## amorphous InGaZnO4, Zn atom (neighbours O at 1.87, 1.89 and 1.91 Å; nearest metal Ga at 2.98 Å; 2.7 Å from the defect) at an O vacancy (charge +2; the missing O was bonded to 1 In, 2 Ga and 1 Zn; nearest metals Ga at 2.2 Å, Ga at 2.2 Å, In at 2.3 Å, Zn at 2.7 Å and In at 3.3 Å)
HSE06 on r2SCAN geometries results
remark: such values missed their lab check; a learned potential made the glass
⁶⁷Zn quadrupole coupling C_Q (eQV_zz/h): 52.8 MHz
electric field gradient asymmetry parameter: 0.27